## rock salt scandium monocarbide, (001) facet, thickness t = 9.3 Å
PBEsol results
DOS within ~0.2 eV of E_F: 0.766 states/eV per atom

## germanium (Ge), (110) facet, H-capped slab of thickness 4.0 Å
SCAN results
remark: doubtful: it includes the strain energy of another functional's geometry
surface formation energy with respect to the bulk and H2 molecules: 0.361 J/m2

## ordered Bi2Te0.5S2.5, two-dimensional crystal
PBE0@PBE results
theoretical band gap: 2.2 eV

## silicon carbide (SiC) in P63/mmc, hexagonal, (11-20) facet, thickness t = 8.6 Å
PBEsol results
theoretical band gap: 0.0 eV
lab value: bulk SiC (4H, P63mc): band gap = 3.26 eV (indirect)

## Ni4As3Bi in Imm2, orthorhombic
r²SCAN results
theoretical band gap: 0.0 eV

## ordered PbSe0.5S0.5 in P4/mmm, tetragonal
TPSS results
V/N: 28 Å³ per atom

## copper (Cu)
LDA (VWN) results
DOS within ~0.2 eV of E_F: 0.298 states/eV per atom
average Fermi velocity: 10.96 10⁵ m/s

## SnSi3 in Pmma
revPBE results
DOS within ~0.2 eV of E_F: 0.138 states/eV per atom